Computed values

Crystal & Space group & System & Method & Remark & Result \\
\hline
Ba$_{2}$NbTiO$_{6}$ (barium niobium titanium oxide) & No. 123 & - & LDA (VWN) & - & electronic DOS in a window of about ±0.4 eV centered on the Fermi energy 0.200 states/eV per atom \\
HfZrTi2Si2Ge2 & Pm & 2 + 2 superlattice & DFT (r2SCAN) & - & electronic DOS in a window of about ±0.4 eV centered on the Fermi energy 0.338 states/eV per atom \\
LaYNi2C4 & Pmm2 & 1 + 1 superlattice & r²SCAN+rVV10 & - & formation energy from the elements -0.42 eV atom⁻¹ \\
InAlGaN$_{3}$ (indium aluminum gallium nitride) & No. 25 & superlattice with a 1 + 1 repeat & GW (G0W0 from PBE) & - & calculated E$_{gap}$ 1.85 eV \\
Tl$_{2}$AlGaSe$_{2}$Te$_{2}$ & No. 160 & superlattice with a 2 + 2 repeat & DFT (LDA) & doubtful: it includes the strain energy of another functional's geometry & formation energy from the elements -0.23 eV atom⁻¹ \\
BaSrMnWO6 & R-3m & 2 + 2 superlattice & DFT (PBEsol) & - & total magnetic moment per atom 0.44 μ_B/atom \\
GeC & - & sheet, two layers, parallel, C over C & hybrid DFT (HSE06) & - & E$_{vac}$ − E$_{CBM}$ 2.96 eV \\
Pb$_{3}$CdSe$_{4}$ (lead cadmium selenide) & No. 166 & - & DFT (PBEsol) & - & unit cell dimension a 4.237 Å; cell length c 41.37 Å; calculated density 8.134 g/cm3; average nearest-neighbour interatomic distance 2.967 Å; average bond length from Se to its 6 closest atoms 2.995 Å \\
WS$_{2}$ (tungsten sulfide) & - & 2D sheet, two monolayers stacked with a 180° twist, sulfur above sulfur & optB88-vdW & - & calculated E$_{gap}$ 1.63 eV \\
VSnSe$_{4}$ (vanadium tin selenide) & No. 164 & - & RPBE & - & total magnetic moment per atom 0.18 μ_B/atom \\
VS$_{2}$ (vanadium sulfide) & - & 2D sheet, bilayer, parallel stacking, S over S & DFT (PBEsol) & - & electronic DOS in a window of about ±0.2 eV centered on the Fermi energy 0.690 states/eV per atom \\
InGa$_{2}$AlAs$_{2}$P$_{2}$ & No. 6 & superlattice with a 2 + 2 repeat & HSE06@PBE & - & calculated E$_{gap}$ 1.33 eV \\
YLuO3 & P3m1 & 1 + 1 superlattice & DFT (PBE) & - & electron band mass 0.46 m_0 \\
Ni$_{2}$SnBi intermetallic & No. 187 & superlattice with a 1 + 1 repeat & DFT (PBEsol) & - & volume per atom 17.7 Å^3/atom \\
Pb$_{2}$GeSi & No. 115 & - & DFT (PBEsol) & - & electronic DOS in a window of about ±0.4 eV centered on the Fermi energy 0.141 states/eV per atom \\
MoS$_{2}$ (molybdenum sulfide) & - & 2D sheet & HSE03 & - & E$_{vac}$ − E$_{CBM}$ 4.04 eV \\
Fe$_{2}$CoNiB$_{4}$ (iron cobalt nickel boride) & No. 6 & superlattice with a 2 + 2 repeat & DFT (PBE) & doubtful: the average over energy may be far from the value at the Fermi level itself, and can even change the other way & spin polarization P close to the Fermi level -37.82 % \\
Bi$_{2}$S$_{3}$ (bismuth sulfide) & - & 2D sheet, bilayer, parallel stacking, S above subsurface S & rev-vdW-DF2 & - & calculated E$_{gap}$ 0.73 eV \\
InGaO$_{2}$ (indium gallium oxide) & - & 2D sheet & optB88-vdW & doubtful & E$_{vac}$ − E$_{CBM}$ 6.84 eV \\
HfSeTe & - & 2D sheet, bilayer, parallel stacking, Te over Te & PBE+rVV10L & - & electronic DOS in a window of about ±0.2 eV centered on the Fermi energy 0.221 states/eV per atom \\
TiPd$_{2}$NiSi$_{4}$ (titanium palladium nickel silicide) & No. 6 & - & rSCAN & doubtful: it includes the strain energy of another functional's geometry & formation energy from the elements -0.40 eV atom⁻¹ \\
InAlO$_{3}$ (indium aluminum oxide) & No. 8 & - & revPBE & - & electron band mass 0.24 m_0 \\
Bi$_{2}$Te$_{3}$ (bismuth telluride) & - & 2D sheet, bilayer, parallel stacking, Te over Te & r²SCAN+D3(BJ) & - & E$_{vac}$ − E$_{CBM}$ 4.21 eV \\
Hf2N & P42/mnm & - & DFT (PBE) & - & unit cell dimension a 5.343 Å; cell length c 3.254 Å; calculated density 13.26 g/cm3; average nearest-neighbour interatomic distance 2.232 Å; average bond length from N to its 6 closest atoms 2.240 Å \\